DFT results

According to the Bethe-Salpeter equation (on r2SCAN's bands), K2TiGeSe4 [Fddd] has a binding energy of the lowest singlet exciton by the Bethe-Salpeter equation of 0.739 eV, a height of the first bright exciton above the lowest singlet of 0.000 meV, a separation of the lowest singlet from the first that isn't dark of 0.000 meV, a total oscillator strength of the first bright exciton of 0.17 per nm³, a best-polarised oscillator strength of the first bright exciton of 0.5 per nm³ and a height of the lowest singlet exciton above the lowest triplet of 153.0 meV. At the r2SCAN meta-GGA level, tetragonal AuLi$_{2}$ [I4/mcm] shows a density of 6.54 g/cm³, a cohesive energy of 2.63 eV/atom and a states at Fermi level of 0.28 per eV per atom. According to r2SCAN+rVV10, Ge2PoI2 [R3m] has a volume of 34.1 Å³ per atom. At the r2SCAN meta-GGA level, ScNbBe2C2 [P-6m2] shows a density of 5.16 g/cm³, a cohesive energy of 6.07 eV/atom and a states at Fermi level of 0.115 per eV per atom. According to a calculation of effective masses (r2SCAN on HSE06's structure, without spin-orbit coupling), rhombohedral ZnGeO$_{3}$ [R-3c] has a hole mass in the lightest direction of 2.01 mₑ, a hole mass in the heaviest direction of 4.64 mₑ, a holes' distance to the next band at their edge of 0.00 eV, an electrons' least distance to the next band, among the states near their edge of 3.48 eV and a holes' least distance to the next band, among the states near their edge of 0.00 eV. According to r2SCAN meta-GGA, rhombohedral NbHfH$_{3}$ [R3m] has a formation energy of -0.37 eV per atom. According to HSE06 hybrid DFT, tetragonal CaBrCl [P4/nmm] has a theoretical least direct gap of 5.54 eV. At the r2SCAN meta-GGA level, monoclinic TaCaO$_{2}$N [Cc] shows a volume of 12.1 Å³ per atom. According to r2SCAN+rVV10, orthorhombic ErSI [Pmmn] has a density of 5.47 g/cm³ and an energy above competing phases of -15 meV/atom. Measurements on ErSI (hexagonal) find a density of 5.39 g/cm³ (X-ray density). At the r2SCAN meta-GGA level, orthorhombic LiSCN [Pnma] shows an electronic permittivity of 3.31. According to GW (G0W0 from r2SCAN), Li5VSi2O9 [P1] has a theoretical band gap of 7.14 eV. According to r2SCAN meta-GGA, tetragonal ZnRuAc$_{2}$ [P4/mmm] has a largest atomic moment of 0.54 μB, a magnetisation of 0.04 T, a size of the spin polarisation at Fermi level of 20 % and a lead of parallel spins over the best other order of 6.5 meV per magnetic atom.